According to DFT (PBEsol), B at the (10-11)[1-210] symmetric tilt grain boundary in hcp Ru (one solute atom per 0.66 nm²) (remark: only its sign in r2SCAN was checked against measurements) has a Rice-Wang change in work of separation per solute atom, solute at its most stable site on either fracture surface (negative if embrittling) of -1.74 eV.

At the r2SCAN+rVV10 level, the etch step H(g) → H (on its neighbour Si), with the surface's Si-Si parted (the first reaction of H• near the Ge-Si back bond of (*Si)2(*SiH)GeH; Ge in place of the reacting Si atom) on (2×1) Si(100) with H on every dimer atom, one each (periodic surface cell, 1.18 nm² in area) (remark: this method missed its lab check on barriers; another bond may react more easily; no saddle was found; semilocal DFT tends to lower or remove radicals' barriers) shows a barrier height measured from the initial state of the reaction path of 0.00 eV.

According to r2SCAN meta-GGA, an O atom (bonded to 1 In, 1 Ga and 2 Zn; 3.90 Å from the defect) at an O vacancy (charge 0; the missing O was bonded to 2 In, 1 Ga and 1 Zn; nearest metals In at 2.0 Å, In at 2.1 Å, Ga at 2.4 Å, Zn at 2.4 Å and In at 3.2 Å) in amorphous form of InGaZnO$_{4}$ (remark: not checked against measurements; a learned potential made the glass; with the core hole its sign may differ) has an initial-state contribution to the O 1s binding energy shift from the average over O atoms in the defect-free film of 0.12 eV and an initial-state contribution to the O 1s binding energy shift, referenced to the same atom with no defect present of 0.17 eV.

At the r2SCAN+rVV10 level, BuOH adsorbed on dried amorphous SiO2, with strained, exposed Si and 1.4 free OH per nm² (coverage 0.69 per nm², intact) (remark: this method missed its lab check; one small patch, and a learned potential made the glass; the surface is metastable, as it has a lower form) shows a ΔE$_{ads}$ (negative means binding) of -1.64 eV.